First-principles data

rev-vdW-DF2 predicts that TaF5 (C2/m) (remark: has imaginary modes) has a nearest-neighbor F-F distance of 2.643 Å and a closest F-Ta contact of 1.847 Å.